gaseous Zn(OtBu)⁻, singlet, anion of: (tert-butoxo)zinc / ωB97X-D3(BJ) / zero-point energy 3.368 eV